AlN(0001) fully covered by NH2 and NH3 in a 3:1 ratio, one per top Al site, reaction N-H* + Mo(NtBu)2(NMe2)2 → N-Mo(NtBu)2(NMe2)* + HNMe2 (Mo(NtBu)2(NMe2)2 = bis(tert-butylimido)bis(dimethylamido)molybdenum), 1.00 nm² cell by rev-vdW-DF2//r2SCAN+rVV10 (remark: r2SCAN+rVV10 missed its lab check on barriers; a lower path may exist; crowded by its periodic images; the polar slab has an unscreened field) → activation barrier (from the adsorbed state) 1.35 eV
hydroxylated (101) surface of α-cristobalite SiO2, 4.9 OH nm⁻², all single silanols, reaction O-BCl2* + H2O → O-BCl(OH)* + HCl (co-reactant's ligand exchange; following O-H* + BCl3 → O-BCl2* + HCl; the grafted B is bonded to one O of the surface), 1.63 nm² cell by rev-vdW-DF2//r2SCAN+rVV10 (remark: r2SCAN+rVV10 missed its lab check on barriers) → activation barrier (from the adsorbed state) 0.37 eV, transition-state energy (relative to the separated reactants) -0.48 eV, reverse barrier (from the adsorbed products) 0.39 eV, overall barrier (largest rise from any state to a later one, desorption included) 0.40 eV
otherwise H-passivated Si(001)-2×1 surface, reaction SiCl4(g) → SiCl3* + Cl* (dissociative adsorption; SiCl3 goes to the Ge atom and Cl to the Si atom) at the two atoms of one dimer (bare Si and bare Ge), 2.36 nm² cell by rev-vdW-DF2//r2SCAN+rVV10 (remark: r2SCAN+rVV10 missed its lab check on barriers) → activation barrier (from the adsorbed state) 0.37 eV, transition-state energy (relative to the separated reactants) -0.03 eV, reverse barrier 2.13 eV, overall barrier (largest rise from any state to a later one) 0.37 eV
bare β-Si3N4(0001), reaction Si2Cl6 → SiCl3* + SiCl3* (dissociative adsorption; SiCl3 = trichlorosilyl), 1.50 nm² cell by r2SCAN+rVV10 (remark: this method missed its lab check on barriers) → activation barrier (from the adsorbed state) 1.79 eV, transition-state energy (relative to the separated reactants) -1.83 eV
otherwise H-covered 4H-SiC(0001) with bilayer steps, reaction SiH2Cl* + H* → SiH2* + HCl(g) (elimination from an adsorbed fragment; the group's Cl leaves with the other site's H) at an atom of a step's edge and the lower terrace's nearest (C-SiH2Cl and Si-H), 2.62 nm² cell by HSE06-D3(BJ)//r2SCAN+rVV10 (remark: not checked against measurements; the reference surface relaxed to a lower form) → activation barrier 2.44 eV, reverse barrier (from the adsorbed products) 1.10 eV
otherwise clean GaAs(001)-β2(2×4), reaction AsH2* + H* → AsH* + H2(g) (elimination from an adsorbed fragment; the group's H leaves with the other site's H) at a threefold atom at the trench's edge and the dimer atom that it bears (Ga-AsH2 and As-H), 2.55 nm² cell by r2SCAN+rVV10 (remark: not checked against measurements) → activation barrier 1.84 eV
bare TiN(100), reaction BuNH2 → C4H10N* + H* (by C-H scission, with the H going to the surface's N; BuNH2 = butylamine), 1.16 nm² cell by r2SCAN+rVV10 (remark: this method missed its lab check on barriers) → activation barrier (from the adsorbed state) 1.36 eV, transition-state energy (relative to the separated reactants) 0.02 eV
Cu native-oxide surrogate, Cu2O(100) with 5.6 bridging OH per square nanometer, reaction C3H9OSi* + H* → C3H10OSi at a full inhibitor layer of (dimethylamino)trimethylsilane (bound by SiMe3(NMe2) + H* → SiC3H9* + C2H7N; 2.8 per nm²), 1.43 nm² cell by rev-vdW-DF2//r2SCAN+rVV10 (remark: r2SCAN+rVV10 missed its lab check on layers' densities and losses; a lower path may exist; an unconfirmed saddle) → activation barrier 1.85 eV
amorphous Al2O3 with 7.2 OH per nm², reaction Ru(C6H6)(chd) → Ru(C6H6)* + chd (with further changes of bonds; Ru(C6H6)(chd) = (benzene)(1,3-cyclohexadiene)ruthenium), 1.11 nm² cell by ωB97M-V//r2SCAN+rVV10 (remark: r2SCAN+rVV10 missed its lab check on barriers; a lower path may exist; crowded by its periodic images; includes a surface proton's move; one patch of a glass that a learned potential made; other bonds change too; the slab has a lower form) → activation barrier (from the adsorbed state) 2.43 eV
mono-F-terminated Si(111), one F per top-layer Si, etch step (*Si)3SiF + CF3(g) → (*Si)2SiF(CF3) + *Si• (CF3• breaking the Si-Si back bond), 1.15 nm² cell by HSE06-D3(BJ)//r2SCAN+rVV10 (remark: this method missed its lab check on barriers; semilocal DFT tends to lower or remove radicals' barriers) → activation barrier (from the adsorbed state) 0.90 eV, transition-state energy (relative to the separated reactants) 0.78 eV, overall barrier (largest rise from any state to a later one) 0.90 eV
otherwise adsorbate-free GaN(10-10) surface, reaction In(CH3)2* → InCH3* + CH3* (decomposition of an adsorbed fragment; the group's CH3 moves to a surface Ga atom that is three or more bonds from its site, and its In atom bonds to a surface N atom that is two bonds from its site) at two bonded surface atoms (Ga-H and N-In(CH3)2), 1.32 nm² cell by RPBE//r2SCAN+rVV10 (remark: r2SCAN+rVV10 missed its lab check on barriers; the surface rearranged as it relaxed) → activation barrier 0.20 eV, reverse barrier 0.48 eV
bare Pt(111), reaction Ru(tmm)(CO)3 → C7H5O3Ru* + H* (by C-H scission; Ru(tmm)(CO)3 = tricarbonyl(trimethylenemethane)ruthenium), 1.07 nm² cell by RPBE//r2SCAN+rVV10 (remark: r2SCAN+rVV10 missed its lab check on barriers; its electronic state is in doubt; the adsorbed molecule has a nearly broken bond) → activation barrier (from the adsorbed state) 1.15 eV
clean Si(001)-(2×1) with one Sn substituted at the closest like top-layer site that is not bonded to the reaction site, reaction BH3(g) → BH2* + H* (dissociative adsorption) at the two atoms of one dimer (bare Si and bare Si), 2.36 nm² cell by RPBE//r2SCAN+rVV10 (remark: r2SCAN+rVV10 missed its lab check on barriers) → activation barrier (from the adsorbed state) 0.10 eV, transition-state energy (relative to the separated reactants) -1.51 eV, reverse barrier 0.04 eV
aminated monoclinic HfO2(001), with 3.8 bridging NH2 and 3.8 bridging OH per nm², reaction N-H* + SiMe3(NMe2) → N-SiMe3* + HNMe2 (first ligand exchange), 1.06 nm² cell by ωB97M-V//r2SCAN+rVV10 (remark: r2SCAN+rVV10 missed its lab check on barriers) → activation barrier (from the adsorbed state) 1.57 eV, transition-state energy (relative to the separated reactants) 0.80 eV, reverse barrier (from the adsorbed products) 1.56 eV, overall barrier (largest rise from any state to a later one, desorption included) 1.57 eV
Ir(111) with 1.0 Br per nm² on its terrace, etch step *IrBr + *Br → IrBr2(g) (the Ir is an adatom, and takes Br from the terrace), 1.02 nm² cell by rev-vdW-DF2//r2SCAN+rVV10 (remark: not checked against measurements; the saddle may be that of another motion) → activation barrier 0.27 eV, reverse barrier (from the adsorbed products) 0.10 eV
mono-Cl-terminated Ge(111), one Cl per top-layer Ge, etch step (*Ge)3GeCl + Cl(g) → (*Ge)2GeCl2 + *Ge• (Cl• breaking the Ge-Ge back bond), 1.25 nm² cell by RPBE//r2SCAN+rVV10 (remark: r2SCAN+rVV10 missed its lab check on barriers; a barrierless path may exist; a lower path may exist; its electronic state is in doubt; semilocal DFT tends to lower or remove radicals' barriers; the saddle may be that of another motion) → activation barrier (from an intermediate) 0.21 eV, reverse barrier (from an intermediate) 0.77 eV, overall barrier (largest rise from any state to a later one) 0.56 eV
clean (2×1)-reconstructed Si0.75Ge0.25(001) under −1.0% epitaxial strain, matched to Si, reaction PH3(g) → PH2* + H* (dissociative adsorption) at the two atoms of one dimer (bare Ge and bare Ge), 2.36 nm² cell by RPBE//r2SCAN+rVV10 (remark: r2SCAN+rVV10 missed its lab check on barriers; one random arrangement of the alloy; the adsorbed state is at another site) → activation barrier (from the adsorbed state) 1.11 eV
W native oxide, modeled as a-WO3 with 4.1 OH/nm², reaction O-H* + Hf(MeCp)2Me(OMe) → O-Hf(MeCp)2(OMe)* + CH4 (Hf(MeCp)2Me(OMe) = methoxo(methyl)bis(methylcyclopentadienyl)hafnium), 1.46 nm² cell by HSE06-D3(BJ)//r2SCAN+rVV10 (remark: r2SCAN+rVV10 missed its lab check on barriers; an approximate top, which may be no true saddle; one patch of a glass that a learned potential made) → activation barrier (from the adsorbed state) 0.52 eV, transition-state energy (relative to the separated reactants) -0.96 eV
bare amorphous InGaZnO4, etch step *ZnF + HF(g) → *ZnF-F + H (on 1 O) (HF splitting its H-F bond; once the site has reacted with 1 HF), at a site with one Zn that starts bonded to F at 1.96, O at 1.96, O at 1.98 and O at 2.04 Å, 1.16 nm² cell by r2SCAN+rVV10 (remark: not checked against measurements; no saddle was found; one patch of a glass that a learned potential made; the barrier from the intact adsorbed state is unknown; the reference surface relaxed to a lower form) → activation barrier (from the start of the path) 0.00 eV
bare ruthenium(0001), reaction OctSH → C8H17S* + H* (by C-H scission; OctSH = 1-octanethiol), 1.57 nm² cell by optB88-vdW//r2SCAN+rVV10 (remark: r2SCAN+rVV10 missed its lab check on barriers; crowded by its periodic images) → activation barrier (from the adsorbed state) 0.82 eV